DFT results

formula	symmetry	theory	result
SrAl2Cl8	P2/c	r2SCAN+rVV10	quadrupole coupling size (Al) 1.99 MHz; highest NQR line (Al) 0.579 MHz
LaCuAuSn$_{2}$	P4/nmm, tetragonal	r2SCAN	electrons per atom (filled shells, Au 5d) 9.6; band centre from the Fermi level (filled shells, Au 5d) -4.95 eV; electrons per atom (filled shells, Sn 5s) 1.5; band centre from the Fermi level (filled shells, Sn 5s) -7.68 eV; electrons per atom (filled shells, Sn 5p) 3.0; band centre from the Fermi level (filled shells, Sn 5p) -3.07 eV